BiCoSnO5 (C2/c); r2SCAN+U; maximum spin moment within an atomic sphere 2.83 μ_B
Ba2CuHgO4 (P4/mmm); r2SCAN+U; maximum spin moment within an atomic sphere 0.56 μ_B